Computed values

We ran r2SCAN+rVV10 on the reaction Ru(EtCp)2 → C14H17Ru* + H* (by C-H scission; Ru(EtCp)2 = bis(ethylcyclopentadienyl)ruthenium) at a full inhibitor layer of methanesulfonic acid (bound by MeSO3H → CH3SO3* + ½ H2; 5.7 per nm²), less one molecule per cell, on clean Ru(0001) surface (cell footprint 1.57 nm²) (remark: not checked against measurements) and found that its apparent barrier (transition state vs. separated reactants) is 0.68 eV, its energy barrier with respect to the adsorbed state is 1.54 eV, its ΔE‡ shift of the TS level by the inhibitor (inhibited − uninhibited, best site on each) is 2.97 eV and its final-state energy with products adsorbed, relative to reactants at infinite separation is 0.62 eV.
We ran r2SCAN+rVV10 on the reaction [CH3S]* + MoCl5 → Cl* + [CH3S]MoCl4 at a full inhibitor layer of methanethiol (bound by MeSH + OH* → CH3S* + H2O; 4.5 per nm²), less one molecule per cell, on a-Al$_{2}$O$_{3}$ with a surface OH coverage of 7.2 per nm² (cell footprint 1.11 nm²) (remark: not checked against measurements; an unconfirmed saddle; one patch of a glass that a learned potential made; the slab has a lower form) and found that its apparent barrier (transition state vs. separated reactants) is -1.30 eV and its energy barrier with respect to the adsorbed state is 0.39 eV.
When the reaction O-[C2H6ClSi]* + HfCl4 → O-HfCl3* + [C2H6ClSi]Cl at a full inhibitor layer of dichlorodimethylsilane (bound by SiMe2Cl2 + H* → SiC2H6Cl* + HCl; 2.8 per nm²) on a-SiO$_{2}$ with a surface OH coverage of 4.1 per nm² (cell footprint 1.45 nm²) is calculated with r2SCAN+rVV10 (remark: not checked against measurements; one patch of a glass that a learned potential made; the slab has a lower form), the apparent barrier (transition state vs. separated reactants) is 1.44 eV, the energy barrier with respect to the adsorbed state is 1.92 eV, the final-state energy with products adsorbed, relative to reactants at infinite separation is 0.12 eV and the overall reaction energy, separated reactants to separated products is 0.43 eV.
When the reaction [C4H9O3P]H* + HfCl4 → [C4H9O3P]HfCl3* + HCl at a full inhibitor layer of butylphosphonic acid (bound by BuPO3H2 + OH* → PC4H10O3* + H2O; 5.6 per nm²) on Cu$_{2}$O(100) model of the Cu native oxide, with 5.6 bridging OH sites per nm² (cell footprint 1.43 nm²) is calculated with r2SCAN+rVV10 (remark: not checked against measurements; from a constrained structure, not a true saddle), the apparent barrier (transition state vs. separated reactants) is 4.09 eV and the energy barrier with respect to the adsorbed state is 4.41 eV.
We ran optB88-vdW//r2SCAN+rVV10 on the reaction [C2H2N3]* + MoO2Cl2 → Cl* + [C2H2N3]MoO2Cl* at a full inhibitor layer of 1,2,4-triazole (bound by triazole → C2H2N3* + ½ H2; 5.6 per nm²) on bare TiN(100) slab (cell footprint 1.78 nm²) (remark: not checked against measurements; from a constrained structure, not a true saddle) and found that its apparent barrier (transition state vs. separated reactants) is 3.68 eV and its energy barrier with respect to the adsorbed state is 4.67 eV.
We ran ωB97M-V//r2SCAN+rVV10 on the reaction O-[C3H9Si]* + Ru(EtCp)2 → O-Ru(EtCp)* + [C3H9Si]EtCp (Ru(EtCp)2 = bis(ethylcyclopentadienyl)ruthenium) at a full inhibitor layer of (dimethylamino)trimethylsilane (bound by SiMe3(NMe2) + H* → SiC3H9* + C2H7N; 2.5 per nm²), less one molecule per cell, on a-HfO$_{2}$ with a surface OH coverage of 6.7 per nm² (cell footprint 1.19 nm²) (remark: not checked against measurements; a higher saddle may lie on the way; an unconfirmed saddle; one patch of a glass that a learned potential made) and found that its apparent barrier (transition state vs. separated reactants) is 3.64 eV and its energy barrier with respect to the adsorbed state is 4.86 eV.
We ran rev-vdW-DF2//r2SCAN+rVV10 on the reaction HfCp(NMe2)3 → C11H22HfN3* + H* (by C-H scission; HfCp(NMe2)3 = (cyclopentadienyl)tris(dimethylamido)hafnium) at a full inhibitor layer of N,N-dimethylaniline (bound by PhNMe2 → C8H10N* + ½ H2; 2.0 per nm²), less one molecule per cell, on clean W(110) surface (cell footprint 1.48 nm²) (remark: not checked against measurements) and found that its apparent barrier (transition state vs. separated reactants) is -1.22 eV, its energy barrier with respect to the adsorbed state is 0.56 eV, its ΔE‡ shift of the TS level by the inhibitor (inhibited − uninhibited, best site on each) is 1.45 eV and its final-state energy with products adsorbed, relative to reactants at infinite separation is -2.33 eV.
When the reaction Hf(OtBu)4 → Hf(OtBu)3* + OtBu* (Hf(OtBu)4 = tetrakis(tert-butoxo)hafnium) at a full inhibitor layer of ethanol (bound by EtOH → C2H5O* + ½ H2; 4.7 per nm²), less one molecule per cell, on clean Cu(111) surface (cell footprint 1.48 nm²) is calculated with r2SCAN+rVV10 (remark: not checked against measurements; includes a rearrangement of the surface; the inhibitors move aside, over an unknown barrier), the apparent barrier (transition state vs. separated reactants) is 0.60 eV, the energy barrier with respect to the adsorbed state is 1.57 eV and the ΔE‡ shift of the TS level by the inhibitor (inhibited − uninhibited, best site on each) is 1.63 eV.
When the reaction Si-CH3 + H2O → Si-OH + CH4 of one molecule with one Si-CH3 bond in porous OSG (SiCOH) with CH3/Si = 2/3 (Si$_{27}$C$_{18}$O$_{45}$H$_{54}$ cell) (one representative site, d(Si–C) = 1.84 Å, attacked Si bound to 3 O + 1 C, leaving C to 3 H + 1 Si, ∠Si–C–X = 111°, 111°, 112°) is calculated with PBE0-D3(BJ) on r2SCAN+rVV10 geometries (remark: barely checked against measurements; the glass is a bond-switching model; probably about 0.2 eV too low, to judge by coupled cluster on molecules), the transition state energy E$_{TS}$ (referenced to the free gas and pristine glass) is 1.98 eV and the activation energy relative to the molecule's lowest-energy state next to the bond is 2.11 eV.
When the reaction MoO2Cl2 → MoO2Cl* + Cl* at a full inhibitor layer of methanethiol (bound by MeSH → CH3S* + ½ H2; 7.8 per nm²) on clean Mo(110) surface (cell footprint 1.54 nm²) is calculated with optB88-vdW//r2SCAN+rVV10 (remark: not checked against measurements; an inhibitor lifts off the surface, over an unknown barrier; an unconfirmed saddle; includes a rearrangement of the surface; the inhibitors move aside, over an unknown barrier), the apparent barrier (transition state vs. separated reactants) is -0.35 eV.
When the reaction Si-N + H2O → Si-OH + H-N of one molecule with one Si-N bond in hydrogenated amorphous silicon carbonitride (a-SiCN:H, 21 at.% H, Si$_{46}$N$_{32}$C$_{26}$H$_{28}$ cell) (for one typical Si–N bond of length 1.79 Å, Si bound to 3 N and 1 C, departing N bound to 3 Si, Si–N–Si angles of 116° and 120° to this bond) is calculated with r2SCAN on r2SCAN+rVV10 geometries (remark: barely checked against measurements; the glass is a bond-switching model; this glass's gap and easiest reactions may be those of defects; probably about 0.2 eV too low, to judge by coupled cluster on molecules; the attacked bond doesn't fully break; a higher saddle may lie on the way), the transition state energy E$_{TS}$ (referenced to the free gas and pristine glass) is 1.66 eV and the activation energy relative to the molecule's lowest-energy state next to the bond is 2.00 eV.
When the reaction Si-CH3 + H2S → Si-SH + CH4 of one molecule with one Si-CH3 bond in hydrogenated amorphous silicon carbonitride (a-SiCN:H, 39 at.% H, Si$_{36}$N$_{22}$C$_{28}$H$_{54}$ cell) (at one representative 1.87 Å Si–C bond, attacked Si coordinated by 1 H and 3 C, leaving C by 3 H and 1 Si at 105°, 113° and 114° to that bond) is calculated with r2SCAN on r2SCAN+rVV10 geometries (remark: barely checked against measurements; the glass is a bond-switching model; probably about 0.2 eV too low, to judge by coupled cluster on molecules; the highest of 2 saddles), the transition state energy E$_{TS}$ (referenced to the free gas and pristine glass) is 2.31 eV and the activation energy relative to the molecule's lowest-energy state next to the bond is 2.30 eV.
When the reaction B-O + HF → B-F + H-O of one molecule with one B-O bond in Si$_{28}$B$_{6}$P$_{4}$O$_{75}$ glass (a borophosphosilicate with Si, B and P in the atomic proportions 14:3:2) (attack on the B of one BO3 unit, at a 1.35 Å bond selected for a low-lying product, leaving O shared by 1 B and 1 Si at an angle of 134°) is calculated with rev-vdW-DF2 on r2SCAN+rVV10 geometries (remark: barely checked against measurements; the glass is a bond-switching model; probably about 0.2 eV too low, to judge by coupled cluster on molecules; the attacked bond doesn't fully break), the transition state energy E$_{TS}$ (referenced to the free gas and pristine glass) is 0.71 eV and the activation energy relative to the molecule's lowest-energy state next to the bond is 1.08 eV.
When the reaction Ru(tmm)(CO)3 → Ru(tmm)(CO)2* + CO (Ru(tmm)(CO)3 = tricarbonyl(trimethylenemethane)ruthenium) at a full inhibitor layer of acetylacetone (enol) (bound by Hacac + OH* → C5H7O2* + H2O; 3.1 per nm²), less one molecule per cell, on a-Ta$_{2}$O$_{5}$ with a surface OH coverage of 4.7 per nm² (cell footprint 1.27 nm²) is calculated with rev-vdW-DF2//r2SCAN+rVV10 (remark: not checked against measurements; an unconfirmed saddle; one patch of a glass that a learned potential made; the slab has a lower form), the apparent barrier (transition state vs. separated reactants) is 0.90 eV, the energy barrier with respect to the adsorbed state is 1.68 eV and the ΔE‡ shift of the TS level by the inhibitor (inhibited − uninhibited, best site on each) is 0.02 eV.
When the reaction O-H* + Ru(tmm)(CO)3 → O-Ru(CO)3(tmm·H)* (Ru(tmm)(CO)3 = tricarbonyl(trimethylenemethane)ruthenium) at a full inhibitor layer of butanethiol (bound by BuSH + OH* → C4H9S* + H2O; 3.0 per nm²) on hydroxylated monoclinic ZrO2(-111), with 4.5 bridging OH per nm² (1.33 nm² cell) is calculated with rev-vdW-DF2//r2SCAN+rVV10 (remark: not checked against measurements), the apparent barrier (transition state vs. separated reactants) is 0.70 eV, the energy barrier with respect to the adsorbed state is 1.33 eV and the ΔE‡ shift of the TS level by the inhibitor (inhibited − uninhibited, best site on each) is 0.31 eV.
When the reaction [C5H7O2]* + Ru(chd)(CO)3 → [C5H7O2]Ru(chd)(CO)2* + CO (Ru(chd)(CO)3 = tricarbonyl(1,3-cyclohexadiene)ruthenium) at a full inhibitor layer of acetylacetone (enol) (bound by Hacac + NH2* → C5H7O2* + NH3; 3.4 per nm²), less one molecule per cell, on amorphous Si3N4 with 4.3 NH2 and 4.3 NH per nm² (1.16 nm² cell) is calculated with r2SCAN+rVV10 (remark: not checked against measurements; a lower path may exist; from a constrained structure, not a true saddle; its edge-sharing tetrahedra may be unusually reactive; one patch of a glass that a learned potential made; the slab has a lower form), the apparent barrier (transition state vs. separated reactants) is 1.10 eV and the energy barrier with respect to the adsorbed state is 1.89 eV.
When the reaction Ru(dmbd)(CO)3 → C9H9O3Ru* + H* (by C-H scission; Ru(dmbd)(CO)3 = tricarbonyl(2,3-dimethylbutadiene)ruthenium) on amorphous MoO$_{3}$ with 4.1 OH/nm² (model of the native oxide on Mo) (cell footprint 1.46 nm²) is calculated with rev-vdW-DF2//r2SCAN+rVV10 (remark: r2SCAN+rVV10 missed its lab check on barriers; from a constrained structure, not a true saddle; one patch of a glass that a learned potential made), the apparent barrier (transition state vs. separated reactants) is 0.67 eV.
When the reaction Ti-O + HF → Ti-F + H-O of one molecule with one Ti-O bond in amorphous TiO$_{2}$ network (for one 1.88 Å Ti–O bond chosen for its low-energy transition state, attacked Ti coordinated by 6 O, leaving O by 3 Ti, Ti–O–Ti angles 94° and 131° to that bond) is calculated with rev-vdW-DF2 on r2SCAN+rVV10 geometries (remark: barely checked against measurements; a learned potential made the glass; probably about 0.2 eV too low, to judge by coupled cluster on molecules; the search is unsure in glasses with a metal; the attacked bond doesn't fully break; a higher saddle may lie on the way), the transition state energy E$_{TS}$ (referenced to the free gas and pristine glass) is 0.01 eV and the activation energy relative to the molecule's lowest-energy state next to the bond is 0.27 eV.
We ran RPBE//r2SCAN+rVV10 on the reaction C2H2(g) → C2H2* (addition to dangling bonds; one C atom bonds to each site) at two top atoms that surface each other across a trough (bare Si and bare Si) on otherwise H-saturated Si(110) (cell cross-section 1.25 nm² parallel to the surface) (remark: r2SCAN+rVV10 missed its lab check on barriers) and found that its apparent activation energy (TS relative to the separated reactants) is 0.21 eV and its barrier for the reverse reaction is 2.49 eV.
When the reaction Si-O + H2O → Si-OH + H-O of one molecule with one Si-O bond in amorphous Zn$_{2}$SiO$_{4}$ network (attack at Si with 4 O nearest neighbors, breaking a typical 1.65 Å bond to O, which has 1 Si and 2 Zn neighbors and bond angles of 117° and 134° with that bond) is calculated with PBE0-D3(BJ) on r2SCAN+rVV10 geometries (remark: barely checked against measurements; a learned potential made the glass; other bonds change too; probably about 0.2 eV too low, to judge by coupled cluster on molecules; the search is unsure in glasses with a metal; the highest of 2 saddles), the transition state energy E$_{TS}$ (referenced to the free gas and pristine glass) is 1.73 eV.
We ran PBE0-D3(BJ) on r2SCAN+rVV10 geometries on the reaction Si-O + H2O → Si-OH + H-O of one molecule with one Si-O bond in amorphous SiOₓ with x = 1.75 (modelled as Si40O70) (lowest found in a search over such bonds) (remark: barely checked against measurements; the glass is a bond-switching model; probably about 0.2 eV too low, to judge by coupled cluster on molecules) and found that its transition state energy E$_{TS}$ (referenced to the free gas and pristine glass) is 0.40 eV.